Computed values

Calculations on TiV2NbO8 (space group Pm) (+2.25% shear strain between [010] and [100]) with PET-OMat-S (machine-learned potential) (remark: doubtful) yield an energy relative to the unstrained cell of 0.612 meV/atom and a shear stress of 0.479 GPa.

Calculations on Pb2TiSnO6 (space group Fm-3m) (+1% uniaxial strain along [001]) with CHGNet 0.3.0 (machine-learned potential) yield an energy relative to the unstrained cell of 0.627 meV/atom and a uniaxial stress, positive in tension of 1.441 GPa.

With PET-OMat-S (machine-learned potential), we obtain for Cu$_{5}$NiSn$_{2}$ (space group Pm) (+0.8% uniaxial deformation along [001]) an energy relative to the unstrained cell of 0.297 meV/atom and a uniaxial stress, positive in tension of 0.798 GPa.

Calculations on a sheet of FeBi2Se4 (+6% biaxial strain in its plane) with MACE-MPA-0 (machine-learned potential) yield an energy relative to the unstrained cell of 44.28 meV/atom and a mean in-plane stress, positive in tension of 5.404 N/m.

Calculations on BAl3As4 (space group Amm2) (-1.5% biaxial strain in the (100) plane) with PET-OMat-S+D3(BJ) (machine-learned potential) yield an energy relative to the unstrained cell of 5.157 meV/atom and a mean in-plane stress, positive in tension of -2.728 GPa.

With MACE-MPA-0 (machine-learned potential), we obtain for Hg3ZnSe2TeS (space group Pm) (-2% biaxial strain in the (001) plane) an energy relative to the unstrained cell of 4.992 meV/atom and a mean in-plane stress, positive in tension of -1.052 GPa.

Calculations on TiYAl$_{2}$O$_{6}$ (space group P$\bar{3}$m1) ([1$\bar{1}$00], [0001] shear strain component = +2.25%) with PET-OMat-S (machine-learned potential) yield an energy relative to the unstrained cell of 2.052 meV/atom and a shear stress of 2.664 GPa.

Calculations on ordered GaP$_{0.5}$As$_{0.5}$ (space group Pmn2$_{1}$) (uniaxial strain ∥ [010]: +2.4%, transverse dimensions constant) with GFN1-xTB (tight binding) yield an energy relative to the unstrained cell of 4.448 meV/atom and a uniaxial stress, positive in tension of 2.518 GPa.

Calculations on MgCd$_{5}$Se$_{3}$Te$_{3}$ (space group P3m1) (+0.5% uniaxial deformation along [0001]) with DFT-PBEsol yield an energy relative to the unstrained cell of 0.103 meV/atom and a uniaxial stress, positive in tension of 0.264 GPa.

With EAM (force field), we obtain for WMo2 (space group Fmmm) (-1% uniaxial strain along [010]) an energy relative to the unstrained cell of 1.697 meV/atom and a uniaxial stress, positive in tension of -3.442 GPa.

Calculations on HfCl4 (space group P2/c) (+1% uniaxial strain along [100]) with PET-MAD-S 1.6+D3(BJ) (machine-learned potential) yield an energy relative to the unstrained cell of 0.124 meV/atom and a uniaxial stress, positive in tension of 0.141 GPa.

Calculations on Pd$_{2}$Si (space group Fm$\bar{3}$m) (+1% (001) biaxial strain) with PET-OMat-S (machine-learned potential) yield an energy relative to the unstrained cell of 1.441 meV/atom and a mean in-plane stress, positive in tension of 1.586 GPa.

Calculations on rutile (TiO$_{2}$) (+1% uniaxial deformation along [100]) with CHGNet 0.3.0 (machine-learned potential) yield an energy relative to the unstrained cell of 0.446 meV/atom and a uniaxial stress, positive in tension of 1.341 GPa.

Calculations on InH$_{2}$F (space group P4/mmm) (-1.5% (001) biaxial strain) with PET-MAD-S 1.6 (machine-learned potential) yield an energy relative to the unstrained cell of 3.383 meV/atom and a mean in-plane stress, positive in tension of -2.514 GPa.

Calculations on Cd6ZnS7 (space group I-4m2) (-3% biaxial strain in the (110) plane) with PET-OMat-S+D3(BJ) (machine-learned potential) yield an energy relative to the unstrained cell of 7.476 meV/atom and a mean in-plane stress, positive in tension of -1.660 GPa.

With rigid-ion Morse (force field), we obtain for Mg$_{6}$ZnO$_{7}$ (space group R$\bar{3}$m) (+0.5% (11$\bar{2}$0) biaxial strain) an energy relative to the unstrained cell of 0.503 meV/atom and a mean in-plane stress, positive in tension of 1.694 GPa.

Calculations on AsTe (space group Fm$\bar{3}$m) (+0.8% uniaxial deformation along [111]) with DFT-PBE yield an energy relative to the unstrained cell of 0.032 meV/atom and a uniaxial stress, positive in tension of 0.218 GPa.

With DFT (LDA), we obtain for CuAu-ordered Ga2AsSb (space group P-4m2) (+4.5% uniaxial strain along [001], other dimensions held) an energy relative to the unstrained cell of 14.86 meV/atom and a uniaxial stress, positive in tension of 4.262 GPa.

Calculations on thiospinel Sc$_{2}$MnS$_{4}$ (-0.8% uniaxial deformation along [001]) with SevenNet-0 (machine-learned potential) yield an energy relative to the unstrained cell of 0.181 meV/atom and a uniaxial stress, positive in tension of -0.337 GPa.

With DFT (LDA), we obtain for an ultrathin sheet of GeP (under an in-plane biaxial strain of +1.5%) an energy relative to the unstrained cell of 4.347 meV/atom and a mean in-plane stress, positive in tension of 1.449 N/m.

Calculations on AlNbO4 (space group Cmmm) (+3% uniaxial strain along [001], other dimensions held) with SevenNet-l3i5 (machine-learned potential) yield an energy relative to the unstrained cell of 12.39 meV/atom and a uniaxial stress, positive in tension of 12.17 GPa.

With MACE-MPA-0+D3(BJ) (machine-learned potential), we obtain for CaZn3O4 (space group Amm2) (+2% biaxial strain in the (010) plane, other dimensions held) an energy relative to the unstrained cell of 8.915 meV/atom and a mean in-plane stress, positive in tension of 4.921 GPa.

With PET-MAD-S 1.6 (machine-learned potential), we obtain for CsCl-type MgSc (-0.8% uniaxial deformation along [110]) an energy relative to the unstrained cell of 0.360 meV/atom and a uniaxial stress, positive in tension of -0.619 GPa.

Calculations on ordered Ge$_{0.5}$Si$_{0.5}$O$_{2}$ (space group Cmmm) (uniaxial strain ∥ [100]: +3%, transverse dimensions constant) with MACE-MPA-0 (machine-learned potential) yield an energy relative to the unstrained cell of 11.96 meV/atom and a uniaxial stress, positive in tension of 13.86 GPa.